Calculated properties

crystal	space group	case	experiment	method	calculated bandgap [eV]
ordered Al0.75Ga0.25As	#215	(111)-plane biaxial strain: +4.5%, cell clamped out of plane	unstrained Al0.75Ga0.25As (alloy, F-43m): band gap = 2.0 eV (300 K, indirect, Schottky barrier photoresponse)	r2SCAN meta-GGA	0.88
LuNbO4	#115	-	-	HSE06 hybrid DFT	3.03